Computed values

Formula	Symmetry	Functional	Remark	Result
gaudefroyite (Ca4Mn3O3(BO3)3(CO3))	-	r²SCAN+U and HSE06	signs depend on the cell's orientation	piezoelectric strain tensor component d14 -0.4 pC/N; piezoelectric strain tensor component d15 -1.0 pC/N; piezoelectric strain tensor component d31 -0.6 pC/N; piezoelectric strain tensor component d33 -1.2 pC/N
tetragonal Ga2SiS	No. 122	r2SCAN meta-GGA	signs depend on the cell's orientation	piezoelectric strain tensor component d14 8.1 pC/N; piezoelectric strain tensor component d36 6.3 pC/N
Ga2TeSe2	I41md	r²SCAN+rVV10 and r²SCAN	signs depend on the cell's orientation	piezoelectric strain tensor component d15 -2.0 pC/N; piezoelectric strain tensor component d31 -1.4 pC/N; piezoelectric strain tensor component d33 1.5 pC/N
triclinic BaGeB2S6	No. 1	r2SCAN meta-GGA	signs depend on the cell's orientation	piezoelectric strain tensor component d31 1.3 pC/N; piezoelectric strain tensor component d32 0.5 pC/N; piezoelectric strain tensor component d33 -6.0 pC/N; piezoelectric strain tensor component d34 4.7 pC/N; piezoelectric strain tensor component d35 -5.7 pC/N; piezoelectric strain tensor component d36 -7.9 pC/N
In3AsSe3	Cm	r²SCAN+rVV10 and r²SCAN	signs depend on the cell's orientation	piezoelectric strain tensor component d31 2.2 pC/N; piezoelectric strain tensor component d32 -0.5 pC/N; piezoelectric strain tensor component d33 0.5 pC/N; piezoelectric strain tensor component d35 -5.2 pC/N
cubic CuBC4N4	No. 215	r2SCAN meta-GGA	signs depend on the cell's orientation	piezoelectric strain tensor component d14 -10.1 pC/N
tetragonal ordered Mg0.4Cd0.2Zn0.4S	No. 119	r2SCAN meta-GGA	signs depend on the cell's orientation	piezoelectric strain tensor component d15 -8.5 pC/N; piezoelectric strain tensor component d31 -2.9 pC/N
orthorhombic ZnTa2O6	No. 44	r2SCAN meta-GGA	signs depend on the cell's orientation	piezoelectric strain tensor component d15 64.1 pC/N; piezoelectric strain tensor component d24 3.4 pC/N; piezoelectric strain tensor component d31 -0.8 pC/N; piezoelectric strain tensor component d32 -1.0 pC/N; piezoelectric strain tensor component d33 0.6 pC/N
monoclinic ordered In0.25Al0.75N	No. 8	r2SCAN meta-GGA	signs depend on the cell's orientation	piezoelectric strain tensor component d31 3.0 pC/N; piezoelectric strain tensor component d32 -2.0 pC/N; piezoelectric strain tensor component d33 -0.7 pC/N; piezoelectric strain tensor component d35 -0.5 pC/N
cubic Ni3FeSe4	No. 215	r²SCAN+U and HSE06	signs depend on the cell's orientation	piezoelectric strain tensor component d21 -0.2 pC/N; piezoelectric strain tensor component d22 3.6 pC/N; piezoelectric strain tensor component d23 -2.5 pC/N; piezoelectric strain tensor component d24 -0.3 pC/N; piezoelectric strain tensor component d25 10.4 pC/N; piezoelectric strain tensor component d26 -13.3 pC/N
Ruddlesden-Popper Ca3Ru2O7	-	PBEsol+U	signs depend on the cell's orientation	piezoelectric strain tensor component d34 0.4 pC/N; piezoelectric strain tensor component d36 0.3 pC/N
trigonal La6FeSn2S14	No. 143	r²SCAN and HSE06	signs depend on the cell's orientation	piezoelectric strain tensor component d11 0.3 pC/N; piezoelectric strain tensor component d14 -0.7 pC/N; piezoelectric strain tensor component d15 3.0 pC/N; piezoelectric strain tensor component d22 0.8 pC/N; piezoelectric strain tensor component d31 21.2 pC/N; piezoelectric strain tensor component d33 -49.1 pC/N